Calculated properties

formula  symmetry  theory  relative spread of the superconducting gap over the Fermi surface (r2SCAN, with any SOC correction) [%]  intrinsic London penetration depth from r²SCAN, with any correction for spin-orbit coupling [nm]  clean-limit coherence length (r2SCAN, with any SOC correction) [nm]  electron–phonon coupling constant times mean square phonon energy (r2SCAN, including any spin–orbit correction) [meV²]  α²F-weighted log-average phonon energy from r2SCAN, including any correction for SOC [meV]
Al₄Si  I4/m, #87  r2SCAN  33  22  211  454  21.7
1T-silicon ditelluride  -  Eliashberg theory (on r2SCAN's linear response, with PBEsol's spin-orbit correction)  26  84  92  220  10.3
ZrNb₂C₃  C2/m, #12  r2SCAN  24  49  60  1263  28.6